Computed values

| crystal | system | theory | remark | defect level (0/-1) above E_V of 4H-SiC [eV] | E_CBM − ε(0/-1) in 4H-SiC [eV] | Fermi level above the amorphous SiO₂ VBM at which charge states 0 and -1 have equal formation energy [eV] | E_c − E(0/-1), amorphous SiO₂ [eV] |
|---|---|---|---|---|---|---|---|
| C on Si's site near the interface of SiO2 on the polar faces of 4H-SiC (model 3) | 1.6 Å into the 4H-SiC from interface 2, the C face, (000-1), of 4H-SiC against SiO2, at a site bonded to 4 C | DFT-HSE06 | one site in one model; one charge is only metastable; this method missed its lab check | 3.82 | -0.69 | 6.48 | 0.99 |